DFT results

With transition-state theory on optB88-vdW//r²SCAN+rVV10 (no better than guessing on published processes), we obtain for the initial uptake of bis(ethylcyclopentadienyl)ruthenium after the inhibitor pyrrole (100 Pa; a full layer wherever it stays) on adsorbate-free TiN(100) versus a-Si3N4 with coverages of 4.3 NH2 nm⁻² and 4.3 NH nm⁻² (gas-phase precursor at a pressure of 10 Pa) (remark: r2SCAN+rVV10 missed its lab check on sticking probabilities; first steps on ideal surfaces, not a film's selectivity; one patch of a glass that a learned potential made; the limits are for a further step that takes 1 s or no time; the slab has a lower form; this approach missed its lab check on selectivity; uptake on Si3N4 is rough; uptake on TiN(100) is rough) a lower limit of log10 of the uptake rate on TiN(100) over that on Si3N4 (150 °C) of -11.9, a lower limit of log10 of the uptake rate on TiN(100) over that on Si3N4 (250 °C) of -12.0, a lower limit of log10 of the uptake rate on TiN(100) over that on Si3N4 (350 °C) of -12.1, a upper limit of log10 of the uptake rate on TiN(100) over that on Si3N4 (150 °C) of -4.4, a upper limit of log10 of the uptake rate on TiN(100) over that on Si3N4 (250 °C) of -3.4 and a upper limit of log10 of the uptake rate on TiN(100) over that on Si3N4 (350 °C) of -2.8.